Calculated properties

When the yttrium titanium nitride YTi2N3 (I4/mmm) is calculated with revTPSS, the density of states within about 0.2 eV of the Fermi level is 0.404 states/eV per atom.